First-principles data

[ωB97M-V//r2SCAN+rVV10] ZnF2(110) with a single ZnF2 unit added, ligand transfer F* + TiCl4 → Cl* + TiFCl3, which hands Cl to the added Zn atom (originally bonded to 5 F), 1.65 nm^2 surface supercell (remark: not checked against measurements): ΔE_min of the bound states found relative to the separated reactants = -1.88 eV